InGaZnO4 (space group P2/m), Mg on Zn's site next to a vacancy of Zn, Ga and Zn ordered in rows, charge -2
functional: r²SCAN
remark: such values missed their lab check
O 1s XPS binding energy shift from the pristine host (initial-state approximation, one atom 1.4 Å away from the defect center): -1.59 eV
O 1s XPS binding energy shift from the pristine host (initial-state approximation, one atom 1.7 Å away from the defect center): -1.48 eV
initial-state O 1s core-level binding energy shift relative to the pristine crystal, averaged over 2 atoms at 2.8 Å from the defect center (lower value of 2 inequivalent site types at that distance): -1.44 eV
initial-state O 1s core-level binding energy shift relative to the pristine crystal, averaged over 2 atoms at 2.8 Å from the defect center (higher value of 2 inequivalent site types at that distance): -1.02 eV
initial-state O 1s ΔBE referenced to the defect-free host (1 atom, distance to defect center 3.4 Å, algebraic minimum over 2 nonequivalent sites at that distance): -1.38 eV
initial-state O 1s core-level binding energy shift relative to the pristine crystal for an atom 3.4 Å from the defect center (higher value of 2 inequivalent site types at that distance): -0.84 eV